Computed values

Crystal, Symmetry, Case, Functional, Remark, Effective mass of electrons [m_0], lab value
Zr3N4, I-43d, -, r²SCAN, -, 0.59, -
AlGaO₃, R3̄, -3% biaxial strain in the (0001) plane, LDA, -, 0.36, -
LaAlNb2O8, Cm, -, PBE, -, 1.49, -
HfTi₂SiO₈, Pm, +1.5% uniaxial strain along [010], GLLB-SC, -, 1.60, -
Cs₂SnF₆, Fm3̄m, -, LDA, -, 0.63, -
KN₃, P4/mmm, -, PBEsol, -, 0.69, -
Rh2O3(II)-type Ga₂O₃, -, +2.4% biaxial strain in the (001) plane, PBEsol, -, 0.19, "unstrained Ga2O3 (β, C2/m): electron mass 0.28 m_e"
Sc₂YAlO₆, P6̄m2, -, PBEsol, -, 0.62, -
ordered Sc₀.₇₅In₀.₂₅N, Cmmm, -2.4% biaxial strain in the (001) plane, LDA, -, 0.25, -
BaCaZr2O6, Amm2, -, PBEsol, -, 0.78, -
InGaAl2O6, R3, -, PW91, -, 0.29, -
MgCdZn₄O₆, P3m1, +1.5% uniaxial strain along [1-100], mBJ, -, 0.48, -
zinc-blende CuBr, -, -, r²SCAN, -, 0.19, "electron mass 0.25 m_e (cubic (Td), single crystal)"
PbCaTi₂O₆, Cmcm, -, PBE, doubtful, 0.76, -
Mg3Al2N4, C2/c, +1% biaxial strain in the (100) plane, PBE, -, 0.26, -
ordered Mg₀.₅Zn₀.₅O, R3̄m, +2.4% uniaxial strain along [0001], PBE, -, 0.25, -
ordered Sn₂.₂₅Si₀.₇₅O₄, C222, -, r²SCAN, doubtful, 0.50, -
MnSiCO, Cm, -1.5% biaxial strain in the (001) plane, revTPSS, -, 1.32, -
chalcopyrite LiGaTe₂, -, -, r²SCAN, doubtful, 0.54, -
Mg₆S₄SeTe, P3m1, -, AM05, -, 0.24, -
ordered HfGe₀.₅Si₀.₅O₄, Cmm2, +5.4% shear strain between [001] and [100], r²SCAN, -, 0.75, -
BaPbZr₂O₆, Pmm2, +3% biaxial strain in the (001) plane, rSCAN, doubtful, 0.82, -
defect chalcopyrite ZnIn₂Te₄, -, at 3 GPa, PBE+D3(BJ), -, 0.32, -
ScInO₃, R3c, -, PBE, -, 0.40, -